According to r2SCAN with spin-orbit coupling, TeSe2 (#164) has an E_inv (r2SCAN, negative for inverted bands) of 0.02 eV.
At the DFT-r2SCAN level, KCaBN2 (#107) shows an E_form of -0.94 eV atom⁻¹.